When monoclinic InBiSeS2 in No. 11 is calculated with r2SCAN+rVV10, the valence-band separation Ev1 − Ev2 is 0.07 eV. We ran r2SCAN meta-GGA on orthorhombic ZnEu2BaO5 in No. 62 and found that its fully spin-polarised energy range at the top of the valence band is 0.40 eV and its E_CBM(opposite spin) − E_CBM is 3.25 eV. When orthorhombic In5ZnRh6 in No. 65 is calculated with r2SCAN meta-GGA, the hyperbolic window width is 0.00 eV and the mean imaginary dielectric constant ε₂ due to interband transitions at wavelengths of 800 to 2500 nm is 20. When the 121Sb Mössbauer effect in tetragonal AgSbF4 in No. 109 is calculated with r2SCAN meta-GGA, the Sb IS vs. InSb is -3.75 mm/s, the signed quadrupole coupling constant (QCC) of Sb is 14.30 mm/s, the electric field gradient Vzz at Sb is -32.6 ×10²¹ V/m² and the EFG asymmetry parameter η at the Sb site is 0.46. When Cu2InF8 in C2/m is calculated with r2SCAN meta-GGA, the F 2p orbital occupancy per atom is 5.6 and the DOS-weighted average of E − EF over occupied F 2p states is -3.28 eV. When monoclinic OsPS in No. 14 is calculated with r2SCAN meta-GGA, the Bader partial charge averaged over Os sites is 0.46 e, the Bader partial charge averaged over P sites is 0.07 e and the Bader partial charge averaged over S sites is -0.52 e. We ran r2SCAN+U on K3WF7 in Cm and found that its absolute value of the spin moment μS at the W site (SOC included) is 0.98 μ_B and its total ms (with SOC) is 1.97 μB per formula unit. When tetragonal Pd12NbCa3 in No. 123 is calculated with r2SCAN meta-GGA, the cell volume per atom is 16.6 A^3/atom. We ran r2SCAN meta-GGA on monoclinic Pt8RhNi2 in No. 12 and found that its maximum ρλ over the transport axes is 11.9 ×10⁻¹⁶ Ω m² and its spin polarization P of the electric current is 2 %. We ran r2SCAN meta-GGA on tetragonal AgPd6Ti in No. 123 and found that its average QTAIM atomic volume of Ti is 9.5 Å^3, its average QTAIM atomic volume of Pd is 16.1 Å^3 and its average QTAIM atomic volume of Ag is 15.0 Å^3. When Nb3CrGa2C2 in P3m1 is calculated with r2SCAN meta-GGA, the reflectivity (450 nm) is 48 %, the reflectivity (550 nm) is 49 %, the reflectivity (633 nm) is 51 % and the reflectivity (650 nm) is 52 %. We ran r2SCAN meta-GGA on triclinic AgPdC2O6 in No. 2 and found that its paramagnetic Curie–Weiss temperature is 0.36 K. We ran r2SCAN+rVV10 on orthorhombic AlAu2Ba6 in No. 69 and found that its average QTAIM atomic volume of Ba is 40.6 Å^3, its average QTAIM atomic volume of Au is 44.1 Å^3 and its average QTAIM atomic volume of Al is 46.5 Å^3. We ran r2SCAN+rVV10 on orthorhombic Ac2Ba2Te5 in No. 64 and found that its calculated minimum vertical gap between the valence and conduction bands is 1.44 eV and its calculated Eg (with SOC) is 1.15 eV. We ran r2SCAN meta-GGA on monoclinic Rh4FeTi3 in No. 12 and found that its heat of formation is -0.71 eV atom⁻¹. We ran r2SCAN meta-GGA on monoclinic AgPd2Sc2 in No. 15 and found that its reflectivity (450 nm) is 40 %, its reflectivity (550 nm) is 44 %, its reflectivity (633 nm) is 50 % and its reflectivity (650 nm) is 52 %. We ran r2SCAN+rVV10 on hexagonal RuLa6Sb2 in No. 189 and found that its La 5d orbital occupancy per atom is 2.2, its DOS-weighted average of E − EF over occupied La 5d states is -1.65 eV, its La 4f orbital occupancy per atom is 0.2, its DOS-weighted average of E − EF over occupied La 4f states is -1.36 eV, its Ru 4d orbital occupancy per atom is 7.4 and its DOS-weighted average of E − EF over occupied Ru 4d states is -1.97 eV. We ran r2SCAN meta-GGA on orthorhombic Pt5Ca2Si3 in No. 72 and found that its cell volume per atom is 17.8 A^3/atom. We ran r2SCAN meta-GGA on rhombohedral holmium oxyfluoride and found that its average QTAIM atomic volume of Ho is 12.6 Å^3, its average QTAIM atomic volume of O is 13.6 Å^3 and its average QTAIM atomic volume of F is 12.1 Å^3. We ran HSE06 hybrid DFT on monoclinic TaHf2Sc3N6 in No. 12 and found that its calculated electronic band gap is 0.00 eV. We ran r2SCAN meta-GGA on hexagonal Pt8LaBaB2 in No. 191 and found that its bare plasma frequency ωpl is 3.66 eV, its root-mean-square Fermi velocity is 5.75 ×10⁵ m/s, its ρ0 × λ is 22.5 ×10⁻¹⁶ Ω m², its plasma frequency along the direction where it is lowest is 2.61 eV, its maximum plasma energy ħω_p is 5.16 eV and its figure of merit ρλ along the optimal transport axis is 12.3 ×10⁻¹⁶ Ω m². When trigonal PtSrGeO6 in No. 163 is calculated with r2SCAN meta-GGA, the average QTAIM atomic volume of Sr is 17.7 Å^3, the average QTAIM atomic volume of Pt is 11.6 Å^3, the average QTAIM atomic volume of Ge is 6.1 Å^3 and the average QTAIM atomic volume of O is 14.4 Å^3. When tetragonal Zn4Ni5Co in No. 123 is calculated with r2SCAN meta-GGA, the hyperbolic window width is 0.00 eV and the mean imaginary dielectric constant ε₂ due to interband transitions at wavelengths of 800 to 2500 nm is 41. When LaMgRh4 in F-43m is calculated with r2SCAN meta-GGA, the density of states at the Fermi level is 0.80 per eV per atom.